DFT results

ZnHg<sub>3</sub>S<sub>2</sub>Te<sub>2</sub> (P3m1, no. 156), (0001)-plane biaxial strain: -1.2%
functional: SevenNet-l3i5+D3(BJ) (machine-learned potential)
energy relative to the unstrained cell: 1.731 meV/atom
mean in-plane stress, positive in tension: -0.808 GPa

AuIn<sub>2</sub> intermetallic (Fm-3m, no. 225), +1.5% strain applied along the [111] axis
functional: PET-MAD-S 1.6 (machine-learned potential)
energy relative to the unstrained cell: 0.657 meV/atom
uniaxial stress, positive in tension: 0.622 GPa

wurtzite-derived Zn<sub>2</sub>PN<sub>3</sub>, -2.4% strain applied along the [100] axis
functional: PET-OMAD-S (machine-learned potential)
energy relative to the unstrained cell: 4.788 meV/atom
uniaxial stress, positive in tension: -6.268 GPa

ZnTe (P6422), -3% biaxial strain in the (10-10) plane, other dimensions held
functional: bond-order (force field)
energy relative to the unstrained cell: 24.95 meV/atom
mean in-plane stress, positive in tension: -5.793 GPa

In2TiF6 (P-3m1), +1.6% uniaxial strain along [1-100]
functional: DFT (PBEsol)
energy relative to the unstrained cell: -0.136 meV/atom
uniaxial stress, positive in tension: -0.110 GPa

PbMoF6 (P312), -3% uniaxial strain along [0001]
functional: CHGNet 0.3.0 (machine-learned potential)
energy relative to the unstrained cell: 0.881 meV/atom
uniaxial stress, positive in tension: -0.363 GPa

cyclododecasulfur (S), (010)-plane biaxial strain: +1.6%
functional: rev-vdW-DF2
energy relative to the unstrained cell: 0.595 meV/atom
mean in-plane stress, positive in tension: 0.314 GPa

hafnium niobium oxide (Hf<sub>3</sub>NbO<sub>8</sub>) (P-4m2, no. 115), (001)-plane biaxial strain: -2.25%
functional: PET-OMat-S (machine-learned potential)
energy relative to the unstrained cell: 19.85 meV/atom
mean in-plane stress, positive in tension: -13.03 GPa

SrPd4O8 (R-3m), +3% biaxial strain in the (0001) plane, other dimensions held
functional: DFT (PBEsol)
energy relative to the unstrained cell: 20.02 meV/atom
mean in-plane stress, positive in tension: 7.115 GPa

elpasolite GaKCs<sub>2</sub>F<sub>6</sub>, +3% strain along [001], no Poisson relaxation
functional: DFT (r2SCAN)
energy relative to the unstrained cell: 2.488 meV/atom
uniaxial stress, positive in tension: 1.961 GPa

magnesium scandium germanide (MgSc<sub>2</sub>Ge<sub>2</sub>) (P4/mbm, no. 127), under +0.75% shear between [001] and [110]
functional: PET-MAD-S 1.6 (machine-learned potential)
energy relative to the unstrained cell: 0.240 meV/atom
shear stress: 0.526 GPa

hcp Al (P6<sub>3</sub>/mmc, no. 194), +1.6% strain applied along the [0001] axis
functional: OFR2
remark: doubtful: the k-mesh, or the interpolation on it, may be too coarse
energy relative to the unstrained cell: 2.732 meV/atom
uniaxial stress, positive in tension: 2.564 GPa

cadmium mercury zinc selenide (CdHg<sub>3</sub>Zn<sub>4</sub>Se<sub>8</sub>) (P3m1, no. 156), (10-10)-plane biaxial strain: +0.8%
functional: Hartree-Fock
energy relative to the unstrained cell: 1.038 meV/atom
mean in-plane stress, positive in tension: 0.743 GPa

C<sub>6</sub>H<sub>16</sub>B<sub>2</sub>Cl<sub>4</sub>N<sub>2</sub> (P-1, no. 2), +4.5% biaxial strain parallel to (001), zero out-of-plane strain
functional: rVV10
energy relative to the unstrained cell: 3.265 meV/atom
mean in-plane stress, positive in tension: 0.969 GPa

Pb3STeSe (C2/m), +1.2% biaxial strain in the (100) plane
functional: DFT (PBEsol)
energy relative to the unstrained cell: 1.700 meV/atom
mean in-plane stress, positive in tension: 0.774 GPa

Rb<sub>2</sub>KAu<sub>3</sub>Bi<sub>2</sub> intermetallic (R-3m, no. 166), under +1.5% shear between [0001] and [11-20]
functional: DFT (r2SCAN)
energy relative to the unstrained cell: 0.181 meV/atom
shear stress: 0.117 GPa

beta-InSe, (0001)-plane biaxial strain: +2%
functional: r2SCAN+D3(BJ)
energy relative to the unstrained cell: 5.895 meV/atom
mean in-plane stress, positive in tension: 1.570 GPa

ZrGeO4 (I41/a), -1.5% biaxial strain in the (001) plane
functional: DFT (r2SCAN)
energy relative to the unstrained cell: 7.559 meV/atom
mean in-plane stress, positive in tension: -7.447 GPa

h-BN, -2.4% strain applied along the [1-100] axis
functional: DFT (LDA)
energy relative to the unstrained cell: 14.03 meV/atom
uniaxial stress, positive in tension: -21.40 GPa

La3FeAl2O9 (Cmmm), -0.8% uniaxial strain along [010]
functional: PET-OMat-S (machine-learned potential)
energy relative to the unstrained cell: 0.638 meV/atom
uniaxial stress, positive in tension: -2.306 GPa

InWOBr<sub>4</sub> (C2/m, no. 12), (100)-plane biaxial strain: -3%
functional: rev-vdW-DF2
remark: doubtful
energy relative to the unstrained cell: 23.80 meV/atom

platinum thallium fluoride (PtTl<sub>2</sub>F<sub>6</sub>) (P-3m1, no. 164), +3% strain along [1-100], no Poisson relaxation
functional: PET-OMat-S (machine-learned potential)
energy relative to the unstrained cell: 1.595 meV/atom
uniaxial stress, positive in tension: 0.910 GPa

ZnSiO<sub>3</sub> (R32, no. 155), (0001)-plane biaxial strain: -1%
functional: rigid-ion Morse (force field)
energy relative to the unstrained cell: 2.769 meV/atom
mean in-plane stress, positive in tension: -5.040 GPa

Cs2RbTl3I6 (C2/m), -3.6% biaxial strain in the (001) plane
functional: PET-OMat-S (machine-learned potential)
energy relative to the unstrained cell: 5.219 meV/atom
mean in-plane stress, positive in tension: -0.471 GPa

cesium rubidium lead bromide (CsRbPb<sub>2</sub>Br<sub>6</sub>) (P4/mmm, no. 123), under +3.6% shear between [110] and [001]
functional: DFT (PBEsol)
energy relative to the unstrained cell: 0.589 meV/atom
shear stress: 0.132 GPa

barium strontium rhodium hydride (BaSrRhH<sub>5</sub>) (Imm2, no. 44), +2.4% strain along [100], no Poisson relaxation
functional: SevenNet-l3i5 (machine-learned potential)
energy relative to the unstrained cell: 1.575 meV/atom
uniaxial stress, positive in tension: 1.325 GPa

strontium titanium vanadium oxide (SrTiV<sub>2</sub>O<sub>8</sub>) (P-3m1, no. 164), (11-20)-plane biaxial strain: +2.4%
functional: DFT (PBEsol)
energy relative to the unstrained cell: 5.777 meV/atom
mean in-plane stress, positive in tension: 2.852 GPa

Ba2SrWO6 (C2/m), +2.25% biaxial strain in the (010) plane, other dimensions held
functional: PET-OMAD-S (machine-learned potential)
energy relative to the unstrained cell: 11.66 meV/atom
mean in-plane stress, positive in tension: 4.966 GPa

Ca2TiSnPN3 (Pm), -1.2% biaxial strain in the (001) plane
functional: PET-OMAD-S (machine-learned potential)
energy relative to the unstrained cell: 2.884 meV/atom
mean in-plane stress, positive in tension: -2.603 GPa

murdochite-type MnMg<sub>6</sub>O<sub>8</sub>, +1% strain applied along the [001] axis
functional: PET-OMat-S (machine-learned potential)
energy relative to the unstrained cell: 0.622 meV/atom
uniaxial stress, positive in tension: 1.937 GPa

tin platinum oxide (SnPtO<sub>4</sub>) (Cmmm, no. 65), (100)-plane biaxial strain: +1.5%
functional: rev-vdW-DF2
energy relative to the unstrained cell: 7.939 meV/atom
mean in-plane stress, positive in tension: 7.373 GPa

wurtzite-stannite Cu2HgGeS4 (Pmn21), +2.25% biaxial strain in the (010) plane, other dimensions held
functional: hybrid DFT (HSE06)
remark: doubtful: two programs disagree under PBEsol
energy relative to the unstrained cell: 9.786 meV/atom